{"compound": "the reaction MoOI2* → MoOI* + I* on Mo(111)", "method": "harmonic transition-state theory on r²SCAN+rVV10//rev-vdW-DF2", "remark": "the same calculation in rev-vdW-DF2 missed its lab check on barriers; a bond is so stretched that an adsorbate may be little more than its pieces", "lg(k_fwd/s⁻¹) at 200 °C": 10.3, "lg(k_fwd/s⁻¹) at 300 °C": 10.7, "lg(k_fwd/s⁻¹) at 400 °C": 11.0}
{"compound": "perovskite SrTiO3", "system": "(001) film clamped to the lattice of CaRuO3, space group I4cm, pseudocubic axes a ≤ b", "method": "DFT-LDA", "remark": "the same calculation in r2SCAN+rVV10 missed its lab check; the cell is polar, so this may be a frozen ferroelectric's response; r2SCAN+rVV10 missed a lab check of how strain shifts anatase's soft mode; omits the quantum motion that keeps real SrTiO3 non-polar", "soft-mode frequency along the a axis [cm⁻¹]": 153, "ω_soft (E ∥ b) [cm⁻¹]": 153, "soft-mode frequency along the c axis [cm⁻¹]": 154, "fractional soft-mode contribution to ε_ion along a": 0.23, "soft-mode fraction of the ionic dielectric constant along b": 0.23, "relative contribution of the soft mode to the lattice dielectric constant along c": 0.70}
{"compound": "orthorhombic titanium disilicide", "space_group": "Fddd", "system": "self-supporting film (orientation (001), thickness 1.49 nm), slab of 7 atomic planes, indexed with a shortest and c longest", "method": "PBEsol on rescaled r²SCAN geometries", "remark": "not checked against measurements", "E − E_bulk per atom at 0 K [eV atom⁻¹]": 0.247, "surface excess energy based on nominal area at 0 K [J/m^2]": 2.13}
{"compound": "amorphous InGaZnO4 (cooled at 3 K/ps)", "system": "Zn atom (bonded to 4 O; 3.55 Å from the defect) at an O vacancy (charge 0; the missing O was bonded to 2 Ga and 1 Zn; nearest metals Ga at 1.4 Å, Zn at 1.4 Å, Ga at 2.1 Å, Zn at 3.5 Å and Zn at 3.6 Å)", "method": "r²SCAN", "remark": "such values missed their lab check; a learned potential made the glass", "C_Q(⁶⁷Zn) [MHz]": 26.3, "electric-field-gradient (EFG) asymmetry η": 0.62}
{"compound": "amorphous indium gallium zinc oxide with an atomic ratio of In:Ga:Zn = 3:1:2", "system": "Zn atom (bonded to 4 O; 3.95 Å from the defect) at an O vacancy holding one H (charge +1; as H on metal; the missing O was bonded to 3 In; nearest metals In at 2.0 Å, In at 2.3 Å, In at 2.5 Å, Zn at 3.6 Å and In at 3.7 Å)", "method": "r²SCAN", "remark": "not checked against measurements; a learned potential made the glass; without the cell's charged background, about 0.2 eV higher per unit of positive charge; with the core hole its sign may differ", "initial-state contribution to the Zn 1s binding energy shift from the average over Zn atoms in the defect-free film [eV]": 0.65, "initial-state chemical shift of the Zn 1s XPS binding energy from the same atom's defect-free value [eV]": 0.28}
{"compound": "electron-impact fragmentation of PH2F gas into the cation PH2⁺ and the atomic anion F⁻", "method": "CCSD(T)//ωB97X-D3(BJ)", "remark": "not checked against measurements", "thermochemical threshold at 0 K [eV]": 11.15}
{"compound": "amorphous SiO2 with 4.1 OH/nm²", "system": "Hf(NO3)4 adsorbed on a full inhibitor layer of bis(dimethylamino)dimethylsilane (bound by SiMe2(NMe2)2 + H* → SiC4H12N* + C2H7N; 2.1 per nm²), 1.45 nm² periodic slab, gas held at 10 Pa", "method": "transition-state theory on optB88-vdW//r²SCAN+rVV10", "remark": "not checked against measurements; one patch of a glass that a learned potential made; the slab has a lower form; with estimated vibrations", "common logarithm of the fraction of sites occupied by the intact molecule at equilibrium at 250 °C, disregarding reactions": -7.4}
{"compound": "PF2* → PF* + F* on Co(0001)", "method": "r²SCAN+rVV10//rev-vdW-DF2", "remark": "the same calculation in rev-vdW-DF2 missed its lab check", "activation barrier relative to the adsorbed reactant [eV]": 1.02}
{"compound": "Mg/Zr co-substituted wurtzite AlN with cation-site fractions of 16.7% Mg and 16.7% Zr", "system": "fully relaxed Al32Mg8Zr8N48 supercell, one special quasi-random structure", "method": "r²SCAN+rVV10", "remark": "not checked against measurements", "a lattice parameter [angstrom]": 3.243, "lattice constant c [angstrom]": 5.039}
{"compound": "layered hexagonal (held flat) Zn0.67Mg0.33O with uncompensated vacancies on 2.08% of the O sites", "system": "fully relaxed Zn32Mg16O47 supercell, one special quasi-random structure", "method": "DFT-LDA", "remark": "not checked against measurements", "E − E_wz [meV per formula unit]": 53.2}
{"compound": "Si-Si scission by F⁻(aq) (Si model cluster: Si(OH)F2-SiH3)", "system": "with 3 extra explicit water molecules and 1 M etchant, via an associative route", "method": "PBE0-D3(BJ)/SMD//B3LYP-D4", "remark": "this method missed its lab check", "ΔG(separated reactants → reactant complex) at 25 °C [kJ mol⁻¹]": 9.6, "ΔG of the first intermediate (adduct) vs. separated reactants at 25 °C [kJ mol⁻¹]": -5.3, "ΔG(separated reactants → TS2) for Si–Si bond cleavage at 25 °C [kJ mol⁻¹]": 65.7, "second-intermediate free energy referenced to the free reactants (bond broken, entering group bonded to the centre, 25 °C) [kJ mol⁻¹]": 44.5, "free energy of the third transition state (2 hydrogen transfers) relative to the isolated reactants at 25 °C [kJ mol⁻¹]": 45.4, "Gibbs free energy change from the separated reactants to the product complex at 25 °C [kJ mol⁻¹]": -100.6}
{"compound": "adsorbate-free Rh (111) facet", "system": "O atom (in C6H5CoO; bonded to C, and to Rh of the surface) of the adsorbed product of the step CoCp(CO)2 → Co(C5H5)(CO)* + CO*, surface coverage 1.01 nm⁻²", "method": "r²SCAN ΔSCF on r²SCAN+rVV10 geometries", "remark": "its lab check passed, but had no case like this; the product may have lower forms", "O 1s core-level binding energy (CLBE, Fermi-level reference, aligned to one measured peak) [eV]": 530.73}